According to EAM (force field), Pt5Co3 [Pmm2] has a bulk modulus B0 of 203 GPa. According to MACE-MPA-0 (machine-learned potential), Ce2S2Te [I4/mmm] has a bulk modulus B0 of 38 GPa. According to PET-OMat-S (machine-learned potential), Ni3Pt3Co2 [Cm] has a bulk modulus B0 of 212 GPa. According to SevenNet-l3i5 (machine-learned potential), PdCuCoY4 [P2/m] has a bulk modulus B0 of 58 GPa. At the PBEsol level, YZnSb [P63/mmc] shows a bulk modulus B0 of 68 GPa. At the PBEsol+D3 level, BCl3 [P63/m] (at 8 GPa) shows a bulk modulus B0 of 52 GPa. At the r2SCAN level, AgRh7 [Fm-3m] shows a bulk modulus B0 of 251 GPa. At the MACE-MPA-0 (machine-learned potential) level, Pt2LaP [Cmmm] shows a bulk modulus B0 of 129 GPa. At the MACE-MPA-0 (machine-learned potential) level, Fe3MoB4 [Cm] shows a bulk modulus B0 of 235 GPa. According to HSE06, AuPdV2 [P4/mmm] (on the lattice of V2PdCu) has a bulk modulus B0 of 325 GPa. According to rVV10, HfVSe3Te [P3m1] has a bulk modulus B0 of 35 GPa. At the r2SCAN level, CuRuTi [I4mm] shows a bulk modulus B0 of 189 GPa. According to r2SCAN, Pt2CoFe3 [C2/m] has a bulk modulus B0 of 200 GPa. According to MACE-MPA-0 (machine-learned potential), NiCoRu2Sr4Si4 [P1] has a bulk modulus B0 of 36 GPa. At the r2SCAN level, Sb2AsTe [C2/m] shows a bulk modulus B0 of 62 GPa. At the MACE-MPA-0 (machine-learned potential) level, Au2Ni5Sb [I4/mmm] (on the lattice of Ni5Mn2Sb) shows a bulk modulus B0 of 278 GPa. At the r2SCAN level, Ni2RhTa [P4/mmm] shows a bulk modulus B0 of 255 GPa. According to MACE-MPA-0 (machine-learned potential), Al4IrCo2 [R-3m] (on the lattice of Co2NiAl4) has a bulk modulus B0 of 216 GPa. At the HSE06 level, TiMgBr6 [R-3] shows a bulk modulus B0 of 22 GPa. At the SevenNet-l3i5 (machine-learned potential) level, RbAsF4 [C2] shows a bulk modulus B0 of 13 GPa. At the SevenNet-l3i5 (machine-learned potential) level, MnCs2I6 [Fm-3m] shows a bulk modulus B0 of 5 GPa. At the SevenNet-l3i5 (machine-learned potential) level, Al2Cr3NbC2 [P3m1] shows a bulk modulus B0 of 164 GPa. According to HSE06, Al3GaP3As [R3m] (on the lattice of GaAl3P3Sb) has a bulk modulus B0 of 65 GPa. According to MACE-MPA-0 (machine-learned potential), Mn2Co3Au3 [Pmmm] (on the lattice of Mn2Pd3Au3) has a bulk modulus B0 of 74 GPa. According to r2SCAN+D3(BJ), Ti3Se2Te4 [P-3m1] (on the lattice of Zr3Se2Te4) has a bulk modulus B0 of 12 GPa. At the PET-OMat-S (machine-learned potential) level, Al2Co3Mn [P-3m1] shows a bulk modulus B0 of 181 GPa. At the PBEsol level, InAlAgLiS4 [I-4] shows a bulk modulus B0 of 53 GPa. According to SevenNet-0 (machine-learned potential), CdAgPS4 [I-4] has a bulk modulus B0 of 23 GPa. At the PET-OMAD-S (machine-learned potential) level, Cs2PdSe2 [Immm] shows a bulk modulus B0 of 27 GPa. According to HSE06, MnZn4Se4Te [I-4] (on the lattice of Cd4MnSe4Te) has a bulk modulus B0 of 24 GPa. According to SevenNet-0 (machine-learned potential), NiGeO3 [R-3] has a bulk modulus B0 of 172 GPa. According to SevenNet-0 (machine-learned potential), CaIn2SnO6 [R-3] has a bulk modulus B0 of 92 GPa.